{"compound": "CuBi2O4", "space_group": "I4cm", "method": "DFT-r2SCAN", "crystal density [g/cm^3]": 8.35, "energy above the lowest-energy combination of other phases [meV atom⁻¹]": 88, "E_coh per atom [eV/atom]": 3.91, "observed": "CuBi2O4 (P4/ncc): density 8.56 g/cm³"}
{"compound": "BaCs2Cl4", "space_group": "I-42d", "method": "r2SCAN+rVV10", "crystal density [g/cm^3]": 3.86, "energy above the lowest-energy combination of other phases [meV atom⁻¹]": 31, "E_coh per atom [eV/atom]": 3.90, "observed": "BaCs2Cl4 (I-43d): density 3.75 g/cm³ (Eu-doped)"}
{"compound": "Ti6O11", "space_group": "Amm2", "method": "r2SCAN+U", "crystal density [g/cm^3]": 3.76, "energy above the lowest-energy combination of other phases [meV atom⁻¹]": 55, "D(E_F) [per eV per atom]": 0.15}
{"compound": "Fe2Ra2O5", "space_group": "I4/mmm", "method": "r2SCAN+U", "crystal density [g/cm^3]": 7.76, "energy above the lowest-energy combination of other phases [meV atom⁻¹]": 65}
{"compound": "GaAsO3", "space_group": "P2_1", "method": "r2SCAN+rVV10", "crystal density [g/cm^3]": 4.80, "energy above the lowest-energy combination of other phases [meV atom⁻¹]": 60, "E_coh per atom [eV/atom]": 4.59}
{"compound": "Sc2SrO4", "space_group": "Cmcm", "method": "DFT-r2SCAN", "crystal density [g/cm^3]": 4.56, "energy above the lowest-energy combination of other phases [meV atom⁻¹]": 31, "E_coh per atom [eV/atom]": 6.65, "observed": "Sc2SrO4 (Pnma): density 4.59 g/cm³"}
{"compound": "MnCl3", "space_group": "C2/c", "method": "r2SCAN+U+rVV10", "crystal density [g/cm^3]": 3.10, "energy above the lowest-energy combination of other phases [meV atom⁻¹]": 67, "D(E_F) [per eV per atom]": 0.08}
{"compound": "ULuO4", "space_group": "R-3m", "method": "r2SCAN+U", "crystal density [g/cm^3]": 10.54, "energy above the lowest-energy combination of other phases [meV atom⁻¹]": 8}
{"compound": "RbCuO2", "space_group": "Cmcm", "method": "DFT-r2SCAN", "crystal density [g/cm^3]": 3.87, "energy above the lowest-energy combination of other phases [meV atom⁻¹]": -79, "E_coh per atom [eV/atom]": 3.72}
{"compound": "Ga2In4AuPd2", "space_group": "C2/m", "method": "DFT-r2SCAN", "crystal density [g/cm^3]": 9.06, "energy above the lowest-energy combination of other phases [meV atom⁻¹]": 44, "E_coh per atom [eV/atom]": 3.37, "D(E_F) [per eV per atom]": 0.29}
{"compound": "SnPt2CoSe8", "space_group": "C2/m", "system": "nonmagnetic calculation", "method": "r2SCAN+rVV10", "crystal density [g/cm^3]": 7.87, "E_coh per atom [eV/atom]": 3.93, "D(E_F) [per eV per atom]": 0.286}
{"compound": "NaHCl2", "space_group": "P6_3/mmc", "method": "rev-vdW-DF2", "crystal density [g/cm^3]": 1.67, "energy above the lowest-energy combination of other phases [meV atom⁻¹]": 154}